orthorhombic GeTeS₂ (Pbcm, No. 57) by r2SCAN+rVV10 -> formation enthalpy -0.21 eV per atom
monoclinic Sb(BO₃)(TeO₃) (P2₁, No. 4) by r2SCAN+rVV10 -> formation enthalpy -1.66 eV per atom
YMnCo4 (F-43m) by DFT (r2SCAN) -> formation enthalpy -0.12 eV per atom
ReB2-type RuB₂ by DFT (r2SCAN) -> formation enthalpy -0.30 eV per atom
orthorhombic NiO₂ (Pbcn, No. 60) by DFT (r2SCAN) -> formation enthalpy -0.78 eV per atom
BaZnSiO4 (P63) by r2SCAN+rVV10 -> formation enthalpy -2.83 eV per atom
Ge2Se3 (R-3m) by vdW-DF3-opt2 -> formation enthalpy -0.20 eV per atom
Mg4ZnS5 (P3m1) by hybrid DFT (HSE06) -> formation enthalpy -1.40 eV per atom
MgInAlTe4 (I-4) by r2SCAN+rVV10 -> formation enthalpy -0.65 eV per atom
tetragonal La₄Al₃ (I4/mmm, No. 139) by DFT (r2SCAN) -> formation enthalpy -0.32 eV per atom
orthorhombic K₅InSe₄ (Pbca, No. 61) by r2SCAN+rVV10 -> formation enthalpy -1.24 eV per atom
trigonal MgZn₇O₈ (P3m1, No. 156) by hybrid DFT (HSE06) -> formation enthalpy -1.69 eV per atom
rhombohedral graphite (C) (R3̄m, No. 166) by r2SCAN+rVV10 -> formation enthalpy 0.00 eV per atom; vs observed: C (diamond, Fd-3m): formation enthalpy 1.9 kJ/mol (298 K, calorimetry)
orthorhombic CaPbZr₂O₆ (Pmc2₁, No. 26) by DFT (r2SCAN) -> formation enthalpy -3.14 eV per atom
IrSi2 (Fm-3m) by DFT (r2SCAN) -> formation enthalpy -0.53 eV per atom
hexagonal ZrPt₃ (P6₃/mmc, No. 194) by r2SCAN+rVV10 -> formation enthalpy -1.10 eV per atom
triclinic Ba₂La₂HfTi₃O₁₀N₂ (P1, No. 1) by DFT (r2SCAN) -> formation enthalpy -3.25 eV per atom
tetragonal Ag₂Hg₂AsI₂Br (P4̄m2, No. 115) by DFT (r2SCAN) -> formation enthalpy -0.25 eV per atom
orthorhombic LaYSb₂Se₆ (Pmn2₁, No. 31) by DFT (r2SCAN) -> formation enthalpy -1.22 eV per atom
Rb2Pt (Fm-3m) by DFT (r2SCAN) -> formation enthalpy -0.02 eV per atom
trigonal AlZr₆N₈ (P3m1, No. 156) by DFT (r2SCAN) -> formation enthalpy -1.72 eV per atom
monoclinic LiBaMgGaGeN₄ (P2/m, No. 10) by DFT (r2SCAN) -> formation enthalpy -0.65 eV per atom
trigonal CaCl₂O₂ (P3̄m1, No. 164) by r2SCAN+rVV10 -> formation enthalpy -1.44 eV per atom; vs observed: CaCl2O2 (phase not stated): formation enthalpy -178.6 kcal/mol (298 K)
orthorhombic LiAlTi₂V₂O₈ (C222₁, No. 20) by r2SCAN+U -> formation enthalpy -2.91 eV per atom
orthorhombic V₂WO₈ (Pmmn, No. 59) by r2SCAN+rVV10 -> formation enthalpy -2.41 eV per atom
monoclinic Si₃F₁₀ (Pm, No. 6) by hybrid DFT (HSE06) -> formation enthalpy -3.14 eV per atom
tetragonal AgAuGa₂Te₄ (I4̄2m, No. 121) by r2SCAN+rVV10 -> formation enthalpy -0.23 eV per atom
LiCu2GaS4 (I-4) by DFT (r2SCAN) -> formation enthalpy -0.65 eV per atom
monoclinic Li₅Ni₄GaTi₂O₁₂ (C2, No. 5) by DFT (r2SCAN) -> formation enthalpy -2.16 eV per atom
tetragonal Rb₂FeTiO₄ (I4̄, No. 82) by r2SCAN+U -> formation enthalpy -2.32 eV per atom
cubic RbKBi₂O₆ (Fm3̄m, No. 225) by DFT (r2SCAN) -> formation enthalpy -1.20 eV per atom
hexagonal Ir₂B (P6₃/mmc, No. 194) by DFT (PBEsol) -> formation enthalpy -0.16 eV per atom